Computed values

| crystal | symmetry | case | method | theoretical band gap [eV] |
|---|---|---|---|---|
| CdZn3Se3Te | P3m1 | on the lattice of MgZn3Se3Te | LDA | 0.28 |